DFT results

When AlB2-type YB2 (P6/mmm) is calculated with DFT (r2SCAN), the density of states within about 0.4 eV of the Fermi level is 0.288 states/eV per atom.
When SrPdZnGe2 (I-4m2) is calculated with MACE-MPA-0 (machine-learned potential), the shear modulus (Hill average) is 17.63 GPa, the Young's modulus (Hill average) is 48.58 GPa, the elastic constant C11 is 113.3 GPa, the elastic constant C12 is 22.52 GPa, the elastic constant C13 is 55.96 GPa and the elastic constant C33 is 104.2 GPa.
When SnBe2SiSb3As (P1, #1) is calculated with DFT (r2SCAN), the formation energy is -0.04 eV/atom.
We ran MS-B86bl on the (100) surface of Mg-In-Ga compound Mg4In3Ga2 (C2/m, #12) (9.2 Å film) (remark: doubtful: it includes the strain energy of another functional's geometry) and found that its surface energy is 0.61 J/m2.
When a (11-20)-cut slab of RbBS2 (about 8 Å thick) is calculated with DFT-PBEsol, the ionization energy is 4.06 eV.
When a (11-20)-cut slab of gadolinium oxide (about 7 Å thick, with La for the outermost Gd) is calculated with hybrid DFT (HSE06), the net magnetic moment is 1.40 μB/atom.
We ran HSE12s+SOC on the (001) surface of cobalt nickel indium antimonide (CoNiInSb) (P21, #4) (15.3 Å film) and found that its work function is 4.12 eV.
We ran MS-B86bl on C at the Si position (C_Si) in hexagonal pentatitanium trisilicide (1 in 12) and found that its density of states within about 0.4 eV of the Fermi level is 0.657 states/eV per atom.
When the (001) surface of Ca-Mg-In compound Ca3MgIn (Cmcm, #63) (8.2 Å film) is calculated with DFT (LDA), the calculated band gap is 0.00 eV.
We ran HSE12s on Mn at the Cr position (Mn_Cr) in Cr-Rh compound Cr2Rh (Fd-3m, #227) (1 in 16) and found that its density of states within about 0.4 eV of the Fermi level is 0.481 states/eV per atom.
We ran N12 on the (100) surface of rhodium nickel boride (Rh3NiB2) (C2/m, #12) (10.9 Å film) (remark: doubtful: it includes the strain energy of another functional's geometry) and found that its surface energy is 2.46 J/m2.
When GaIn2P2Sb (I-4m2, #119) is calculated with DFT-PBEsol, the calculated gap between filled and empty levels is 0.000 eV.
We ran DFT (r2SCAN) on the (010) surface of scandium tantalum niobium carbide (Sc3Ta2NbC6) (C2/m, #12) (4.8 Å film) and found that its calculated band gap is 0.00 eV.
When SnCdBeSiP4 (I-4, #82) is calculated with DFT-PBEsol, the bulk modulus is 79 GPa.
When zirconium lead oxide (ZrPbO4) (I41md, #109) is calculated with MACE-MPA-0+D3(BJ) (machine-learned potential), the shear modulus (Hill average) is 60.98 GPa, the Young's modulus (Hill average) is 161.8 GPa, the elastic constant C11 is 312.4 GPa, the elastic constant C12 is 6.94 GPa, the elastic constant C13 is 124.9 GPa and the elastic constant C33 is 281.7 GPa.
When a (10-10)-cut slab of hafnium copper telluride (Hf6CuTe2) (about 13 Å thick (on the ordered crystal's own axes), with Ti for the outermost Hf) is calculated with HISS, the largest spin moment on one atom is 1.516 μB.
We ran AM05 on a neutral Nb-on-Rh antisite in Nb2Mn3Rh (P63/mmc) (36-atom cell, from the pure elements) (remark: doubtful: it includes the strain energy of another functional's geometry) and found that its formation energy is 1.51 eV.
When Cu at the Ni position (Cu_Ni) in strontium nickel germanide (SrNi2Ge) (P63/mmc, #194) (1 in 16) is calculated with DFT (LDA), the density of states within about 0.4 eV of the Fermi level is 0.611 states/eV per atom.
We ran PET-OMat-S (machine-learned potential) on Cu substituting for Mg (next to 8 Mg and 6 Zn) in Mg4Zn3 (R-3) (1 in 16) and found that its substitution energy is -0.28 eV.
We ran DFT (LDA) on a neutral S vacancy (next to 1 Ta and 2 W) in a sheet of TaW2SnS8 (36-atom cell) (remark: doubtful) and found that its work function is 6.00 eV.
When S at the O position (S_O) (2-fold site) in Al2SrGe2O8 (P-3, #147) (1 in 24) is calculated with hybrid DFT (HSE06) (remark: doubtful: it includes the strain energy of another functional's geometry), the substitution energy is 3.81 eV.
When the Ti-V-Mn compound TiV2Mn (Immm, #71) is calculated with mBEEF, the volume is 13.2 Å³/atom.
We ran PET-OMAD-S (machine-learned potential) on the Mo-Ir-Pt-Al compound Mo3IrPtAl3 (P3, #143) and found that its volume is 14.8 Å³/atom.
When the (010) surface of Sc3Co2Si4 (C2/m) (7.8 Å film) is calculated with DFT-PBEsol, the surface energy is 2.10 J/m2.
When hafnium platinum nickel germanide (Hf2PtNiGe2) (Cm, #8) is calculated with hybrid DFT (HSE06), the volume is 17.7 Å³/atom.
When cerium titanium germanide (CeTiGe) (I4/mmm, #139) is calculated with WC, the density of states within about 0.2 eV of the Fermi level is 2.752 states/eV per atom, the spin polarisation near the Fermi level is 39.91 % and the largest spin moment on one atom is 0.579 μB.
We ran DFT (r2SCAN) on the (10-10) surface of La3ZnAl3Si2 (P-62m) (18.7 Å film) and found that its mean distance to the nearest neighbour is 2.808 Å, its distance between the film's outermost nuclei is 17.77 Å and its shortest distance between two atoms is 2.564 Å.
When the (11-20) surface of Fr-Zn-Bi compound FrZnBi (P-6m2, #187) (4.7 Å film) is calculated with DFT (r2SCAN), the mean distance to the nearest neighbour is 2.982 Å, the distance between the film's outermost nuclei is 3.105 Å and the shortest distance between two atoms is 2.582 Å.
We ran DFT (LDA) on the (110) surface of V-Ir-In compound VIr3In2 (P4/mmm, #123) (8.2 Å film) and found that its work function is 4.91 eV.
We ran DFT (LDA) on a neutral Si-on-Cu antisite defect (Si_Cu) (next to 8 Cu and 2 Si) in calcium copper silicide (CaCu11Si) (P-1, #2) (26-atom cell) and found that its density of states within about 0.4 eV of the Fermi level is 0.324 states/eV per atom.
When Al2Ga2InB3P8 (P2, #3) is calculated with DFT-PBEsol, the volume is 17.2 Å³/atom.
We ran DFT (r2SCAN) on a Pb2K2Ge2O7(10-10) slab (P-3, #147) (10.0 Å film) and found that its surface energy is 0.67 J/m2.